Computed values

With a study of an altermagnet's splitting in HSE06 (with r²SCAN+rVV10's k-mesh correction), we obtain for ReCsF₄ in I4/mcm a HSE06-calculated average altermagnetic (AM) splitting of opposite-spin bands of 0.016 eV.

With a test of r²SCAN+rVV10's magnetic order (no splitting calculated), we obtain for Mn₄MgSe₅ in Cmcm a HSE06-calculated average altermagnetic (AM) splitting of opposite-spin bands of 0.000 eV.

With r2SCAN, we obtain for RhScAs in F4̄3m a heat of formation of -1.03 eV/atom.

Calculations on Pd₃S₄Cl₂ in C2/m with HSE06 yield a calculated minimum direct band gap of 1.78 eV.

With r²SCAN+rVV10, we obtain for NaSn3SbTe5 in R3m a volume of 31.8 Å³/atom.

Calculations on AuFeF₆ in Fm3̄m with r²SCAN+U yield a net magnetization of 0.38 μ_B/atom.

With r2SCAN, we obtain for SnMn₂Ba₂As₄ in P4̄m2 a calculated E_g of 0.35 eV.

Calculations on Rh₆Ru₄Li₅Si₅ in I4/mmm with r2SCAN yield a density of 8.35 g/cm^3, a cohesive energy (E_coh) of 5.11 eV/atom and a density of states at the Fermi level of 0.51 per eV per atom.